Calculated properties

Ba₂Ga₂Rh in C2/m by DFT (r2SCAN) -> EFG Vzz (Rh) -4.96 ×10²¹ V/m², Rh quadrupolar asymmetry parameter ηQ 0.09
Sc2MgPd4Zn in R-3m by DFT (r2SCAN) -> EFG Vzz (Sc) 0.18 ×10²¹ V/m², Sc quadrupolar asymmetry parameter ηQ 0.00, magnitude of the Sc quadrupole coupling constant 0.971 MHz, maximum scandium nuclear quadrupole resonance (NQR) frequency 0.208 MHz, EFG Vzz (Mg) 0.04 ×10²¹ V/m², EFG Vzz (Zn) -0.38 ×10²¹ V/m²
K2HgO2 in I4/mmm by DFT (r2SCAN) -> EFG Vzz (K) 2.56 ×10²¹ V/m², K quadrupolar asymmetry parameter ηQ 0.00, magnitude of the K quadrupole coupling constant 3.73 MHz, maximum potassium nuclear quadrupole resonance (NQR) frequency 1.86 MHz, EFG Vzz (O) 14.3 ×10²¹ V/m², O quadrupolar asymmetry parameter ηQ 0.00
Au₂Ba₆NiPd in R3 by DFT (r2SCAN) -> EFG Vzz (Ni) 0.34 ×10²¹ V/m², Ni quadrupolar asymmetry parameter ηQ 0.00, magnitude of the Ni quadrupole coupling constant 1.33 MHz, maximum nickel nuclear quadrupole resonance (NQR) frequency 0.666 MHz, EFG Vzz (Pd) -0.18 ×10²¹ V/m², Pd quadrupolar asymmetry parameter ηQ 0.00
InIr₂Mg₈ in Cm by DFT (r2SCAN) -> EFG Vzz (In) -10.3 ×10²¹ V/m², In quadrupolar asymmetry parameter ηQ 0.82, magnitude of the In quadrupole coupling constant 192 MHz, maximum indium nuclear quadrupole resonance (NQR) frequency 30.1 MHz
ClISn in Pnma by r²SCAN+rVV10 -> EFG Vzz (Sn) -7.29 ×10²¹ V/m², Sn quadrupolar asymmetry parameter ηQ 0.64, EFG Vzz (I) -31.2 ×10²¹ V/m², I quadrupolar asymmetry parameter ηQ 0.17, magnitude of the I quadrupole coupling constant 518 MHz, maximum iodine nuclear quadrupole resonance (NQR) frequency 155 MHz
AsP₃S₄Y₈ in R3̄m by DFT (r2SCAN) -> EFG Vzz (As) 1.19 ×10²¹ V/m², As quadrupolar asymmetry parameter ηQ 0.00, magnitude of the As quadrupole coupling constant 8.91 MHz, maximum arsenic nuclear quadrupole resonance (NQR) frequency 4.46 MHz, EFG Vzz (P) 0.62 ×10²¹ V/m², P quadrupolar asymmetry parameter ηQ 0.21
Sr2CaAu4Sn3 in P-4m2 by DFT (r2SCAN) -> EFG Vzz (Sr) 1.81 ×10²¹ V/m², Sr quadrupolar asymmetry parameter ηQ 0.01, magnitude of the Sr quadrupole coupling constant 13.4 MHz, maximum strontium nuclear quadrupole resonance (NQR) frequency 2.23 MHz, EFG Vzz (Ca) 3.04 ×10²¹ V/m², Ca quadrupolar asymmetry parameter ηQ 0.00